Computed values

Fe2 V6 Zr1 in C2/m
functional: SevenNet-l3i5 (machine-learned potential)
cell volume per atom: 13.6 Å³ per atom

Mg4 Ni1 O5 in C2/m
functional: rigid-ion Morse (force field)
lowest ω_opt(Γ) (< 0 if imaginary): 174.8 cm⁻¹